DFT results

compound & symmetry & case & functional & near-Fermi-level density of states (DOS, window half-width ≈ 0.4 eV) [states/eV per atom] \\
\hline
Pd4Au2Ag & P1, #1 & H_i[0] defect, 28-site supercell & MGGAC & 0.801 \\
infinite-layer SrCuO2 & P4/mmm & As substituting for Cu, 1 in 8 & HSE06 & 0.120 \\